Calculated properties

At the optB88-vdW level, MgAgZn₂Se₄ in I4̄2m, No. 121 shows a density of states within about 0.4 eV of the Fermi level of 0.507 states/eV per atom.
According to DFT-PBEsol, Ca₂Ni₃GaSi₄ in P4̄m2, No. 115 has a density of states within about 0.4 eV of the Fermi level of 0.399 states/eV per atom.